Computed values

When a surface Hf atom (bonded to 6 O, and to Cl of the adsorbate; 1.6 Å below the adsorbate-free surface's top heavy atom; one of 2 alike) beside the adsorbed product of the step O-H* + Si(nPr)Cl3 → O-Si(nPr)Cl2* + HCl on hydroxylated monoclinic HfO2(-111) surface (2.3 terminal OH/nm², 2.3 bridging OH/nm²) (θ = 0.76 nm⁻²) is calculated with r2SCAN ΔSCF on r2SCAN+rVV10 geometries (remark: its lab check passed, but had no case like this; its calibration, in a metal, may not carry over; the product may have lower forms; less sure for a transition metal in a compound), the Hf 4f7/2 binding energy (referenced to the vacuum level of the adsorbate-free surface, calibrated to one measured line) is 21.55 eV.